Computed values

When the reaction Al-O + H2 → Al-H + H-O of one molecule with one Al-O bond in non-crystalline Al$_{3}$O$_{3}$N (at one 1.79 Å bond picked as typical, with the attacked Al bonded to 2 O and 2 N, and the leaving O to 3 Al at angles of 119° and 139° to the bond, in the product) is calculated with r²SCAN+rVV10 (remark: a learned potential made the glass; other bonds change too; the attacked bond doesn't fully break), the internuclear distance r between the attacked aluminum and the leaving oxygen is 2.22 Å, the internuclear distance r between the target aluminum and the molecule's hydrogen atom that attacks it is 1.64 Å, the H(attacking)–H(transferred) distance is 2.50 Å and the d(O_leaving–H_transferred) is 0.99 Å.